Crystal & Space group & System & Method & Remark & Electron affinity [eV] \\
\hline
Rb2AuCuTe2 & C2/m & (010) surface, 8.1 Å film & r2SCAN meta-GGA & - & 2.91 \\
monoclinic ZnMoO$_4$(010) & P2$_1$/c, #14 & d$_{slab}$ = 10.2 Å & HSE12 & - & 3.30 \\
Cd2HgS2Te & I-4m2 & (100) surface, 8.6 Å film & r2SCAN+D4 & - & 4.36 \\
monoclinic Cs$_2$BeO$_2$(010) & C2/m, #12 & d$_{slab}$ = 11.7 Å & r2SCAN meta-GGA & - & 0.66 \\
BiInSb$_2$Te$_6$ & - & 2D slab & DFT (PBEsol) & doubtful & 4.81 \\
orthorhombic FrZnI$_3$(010) & Cmc2$_1$, #36 & d$_{slab}$ = 7.4 Å & r2SCAN meta-GGA & - & 2.32 \\
trigonal Mg$_2$Cd$_2$S$_3$Te(11-20) & P3m1, #156 & d$_{slab}$ = 4.2 Å & vdW-DF2 & - & 3.87 \\
In$_4$Se$_3$S & - & 2D slab & DFT (PBEsol) & doubtful & 4.35 \\
Cd$_2$ZnSe$_3$ & - & slab cut parallel to the (110) plane, t$_{film}$ ≈ 8 Å, surface ∥ parent {21-30}_hex & DFT-LDA & - & 4.43 \\
CsK2Br3 & Immm & (010) surface, 6.9 Å film & r2SCAN meta-GGA & - & 0.98 \\
hexagonal MoSeTe & P6$_3$mc, #186 & 2D slab, 1L nanosheet & vdW-DF3-opt1 & doubtful & 4.36 \\
Y2AsSb & P63/mmc & (11-20) surface, 6.2 Å film & r2SCAN meta-GGA & - & 3.84 \\
tetragonal AgHg$_2$AlSe$_4$(100) & I-42m, #121 & d$_{slab}$ = 12.0 Å & PBEsol+D3 & - & 4.93 \\
Ba2CaMoO6 & C2/m & (010) surface, 11.7 Å film & HLE17 & - & 4.23 \\
MgZn3Te4 & - & (11-20) film, about 11 Å thick, with S for the outermost Te & r2SCAN meta-GGA & - & 3.06 \\
hexagonal SrHOBr(11-20) & P6$_3$mc, #186 & d$_{slab}$ = 8.3 Å & r2SCAN+D3(BJ) & - & 1.42 \\
monoclinic Ba$_2$SiO$_4$(010) & P2$_1$/m, #11 & d$_{slab}$ = 11.4 Å & r2SCAN meta-GGA & - & 1.22 \\
trigonal KRhTe$_2$(10-10) & P-3m1, #164 & d$_{slab}$ = 10.6 Å & TM & - & 3.93 \\
Pb5SSe3Te & Cm & (010) surface, 6.5 Å film & DFT-LDA & - & 4.23 \\
orthorhombic Ge$_3$O$_4$(010) & Pbam, #55 & d$_{slab}$ = 12.5 Å & r2SCAN+rVV10 & - & 3.96 \\
GaTaO4 & Pna21 & (010) surface, 13.9 Å film & r2SCAN meta-GGA & - & 4.58 \\
cubic Co$_4$InO$_8$(001) & F-43m, #216 & d$_{slab}$ = 12.2 Å & HSE06 hybrid DFT & doubtful: differences from other cells or methods may come from unequal k-meshes, smearings or other settings & 5.27 \\
tetragonal Mg$_2$Cd$_3$Se$_2$Te$_3$(100) & I-4m2, #119 & d$_{slab}$ = 6.7 Å & WC & - & 3.79 \\
cubic Cs$_2$LuAgF$_6$(110) & Fm-3m, #225 & d$_{slab}$ = 9.7 Å & r2SCAN meta-GGA & - & 3.09 \\